[r2SCAN] La₄HfIr₃O₁₄ [No. 166]: density = 8.63 g/cm³, energy above competing phases = 36 meV/atom, cohesive energy = 6.38 eV/atom, states at Fermi level = 0.16 per eV per atom
[r2SCAN] TiNiPd2 [Cmcm]: density = 9.69 g/cm³, energy above competing phases = 37 meV/atom, cohesive energy = 4.94 eV/atom, states at Fermi level = 0.24 per eV per atom
[r2SCAN] Mn₆Sc₂O₉ [No. 162]: density = 4.86 g/cm³, energy above competing phases = 73 meV/atom, cohesive energy = 5.53 eV/atom
[PBEsol] BaHfN₂ [No. 129]: density = 8.15 g/cm³
[r2SCAN] Sr₂Nb₂O₇ [No. 4]: density = 5.17 g/cm³, energy above competing phases = -10 meV/atom, cohesive energy = 6.51 eV/atom; vs experiment: Sr2Nb2O7 (Cmc21): density = 5.1 g/cm³ (X-ray density)
[r2SCAN+U] ScMo₂O₆ [No. 4]: density = 5.28 g/cm³, energy above competing phases = 33 meV/atom
[r2SCAN] Pr₂SnS₅ [No. 55]: density = 5.19 g/cm³, energy above competing phases = -19 meV/atom; vs experiment: density = 5.382 g/cm³ (orthorhombic, from X-ray cell)
[r2SCAN] Tl₂GeO₃ [No. 14]: density = 7.79 g/cm³, energy above competing phases = 26 meV/atom, cohesive energy = 4.08 eV/atom
[r2SCAN] Mn4Al5Sn [P4/nmm]: density = 4.97 g/cm³, energy above competing phases = 61 meV/atom, cohesive energy = 3.63 eV/atom, states at Fermi level = 0.41 per eV per atom
[r2SCAN+rVV10] Cs₂NaGdH₆ [No. 225]: density = 3.85 g/cm³, energy above competing phases = 93 meV/atom, cohesive energy = 2.47 eV/atom
[r2SCAN+U] Mn₁₁Ta₄O₂₁ [No. 165]: density = 6.50 g/cm³, energy above competing phases = 12 meV/atom
[r2SCAN] Co₂AlC [No. 123]: density = 6.40 g/cm³, energy above competing phases = 398 meV/atom, cohesive energy = 5.04 eV/atom, states at Fermi level = 0.07 per eV per atom
[r2SCAN+rVV10] CuSbN₂F₆ [No. 62]: density = 3.64 g/cm³, energy above competing phases = 34 meV/atom, cohesive energy = 3.97 eV/atom
[r2SCAN] AgRu(SO₄)₂ [No. 12]: density = 4.37 g/cm³, energy above competing phases = -9 meV/atom, cohesive energy = 4.31 eV/atom
[r2SCAN+U] Ca₇NdAl₄Ta₄O₂₄ [No. 1]: density = 6.09 g/cm³, energy above competing phases = 33 meV/atom
[r2SCAN] KAu4In2 [I4/mmm]: density = 11.63 g/cm³, cohesive energy = 3.02 eV/atom, states at Fermi level = 0.294 per eV per atom
[r2SCAN] Pt3Ag [R-3m]: density = 18.38 g/cm³, energy above competing phases = 16 meV/atom, cohesive energy = 5.00 eV/atom, states at Fermi level = 1.11 per eV per atom
[r2SCAN+U] orthorhombic Cr₂Mo₃O₁₂ [No. 60]: density = 3.55 g/cm³, energy above competing phases = -21 meV/atom
[r2SCAN+rVV10] CdTe₃ [No. 164]: density = 6.09 g/cm³, energy above competing phases = 249 meV/atom, cohesive energy = 2.22 eV/atom, states at Fermi level = 0.84 per eV per atom
[r2SCAN] Sc₂PbC MAX phase: density = 6.83 g/cm³, energy above competing phases = -70 meV/atom, cohesive energy = 5.37 eV/atom, states at Fermi level = 0.51 per eV per atom
[r2SCAN] CsCo₃S₄ [No. 191]: density = 3.86 g/cm³, energy above competing phases = 67 meV/atom, cohesive energy = 3.99 eV/atom
[r2SCAN] SiPCl [P63]: density = 1.89 g/cm³, cohesive energy = 3.79 eV/atom
[r2SCAN+rVV10] C54 TiGe₂ [No. 70]: density = 6.82 g/cm³, energy above competing phases = 23 meV/atom, cohesive energy = 4.78 eV/atom, states at Fermi level = 0.33 per eV per atom; vs experiment: density = 6.69 g/cm³ (TiSi2 type, X-ray)
[r2SCAN] LiGaSe₂ [No. 33]: density = 4.15 g/cm³, energy above competing phases = -81 meV/atom, cohesive energy = 3.42 eV/atom; vs experiment: density = 4.24 g/cm³ (single crystal, calculated from X-ray cell)
[r2SCAN+rVV10] Mg7Hg24RhSe32 [P-43m]: density = 7.02 g/cm³, energy above competing phases = 63 meV/atom, cohesive energy = 2.39 eV/atom, states at Fermi level = 0.01 per eV per atom
[r2SCAN+rVV10] Sn₃Sb₂Te₃ [No. 160]: density = 6.36 g/cm³, energy above competing phases = 16 meV/atom, cohesive energy = 3.10 eV/atom
[r2SCAN] Ni3Ga2Al2 [I4/mmm]: density = 7.06 g/cm³, energy above competing phases = 122 meV/atom, cohesive energy = 4.26 eV/atom, states at Fermi level = 0.32 per eV per atom
[BEEF-vdW] Rh₃Ga₄ [No. 123]: density = 8.89 g/cm³, states at Fermi level = 0.51 per eV per atom
[HSE06] Be₃₁InPTe₃₁ [No. 1]: density = 5.07 g/cm³, energy above competing phases = 13 meV/atom
[r2SCAN] Ba₄Cu₅Ag [No. 11]: density = 5.58 g/cm³, energy above competing phases = 48 meV/atom, cohesive energy = 3.08 eV/atom, states at Fermi level = 0.63 per eV per atom
[r2SCAN] AlTa2O6 [Cmmm]: density = 8.35 g/cm³, cohesive energy = 7.13 eV/atom
[r2SCAN] BaBiO3 [P-3]: density = 6.69 g/cm³, cohesive energy = 4.40 eV/atom; vs experiment: BaBiO3 (orthorhombic): density = 7.88 g/cm³